With PET-MAD-S 1.6 (machine-learned potential), we obtain for BiZnCaF (P4/nmm) a lowest optical phonon at the zone centre (negative if imaginary) of 30.62 cm⁻¹.

Calculations on 1T-HfSe2 with PET-MAD-S 1.6+D3(BJ) (machine-learned potential) yield a lowest optical phonon at the zone centre (negative if imaginary) of 111.5 cm⁻¹.

With DFT (PBE), we obtain for TaCrC2 (R-3m) (antiferromagnetic order between adjacent (0001) planes) a volume of 10.1 Å³/atom.

With DFT (PBE), we obtain for WHfTaC3 (I4mm) (same cell size and shape as TaNbWC3) a calculated band gap of 0.00 eV.